Calculated properties

Formula, Symmetry, Method, Result
GeS5Sn4, I4, DFT-HSE06, calculated least direct gap 0.73 eV; calculated band gap with spin-orbit coupling 0.63 eV; calculated least direct gap with spin-orbit coupling 0.64 eV
TiTa3B8, P6/mmm, DFT-r2SCAN, states at the Fermi level 0.25 per eV per atom
CaPd4Si3, P4/mmm, DFT-r2SCAN, colour CIELAB (L*) 82; colour CIELAB (a*) -1; colour CIELAB (b*) 11; colour CIELAB (C*) 11
Ca3PaZr2P6, C2/m, DFT-r2SCAN, formation energy -1.49 eV/atom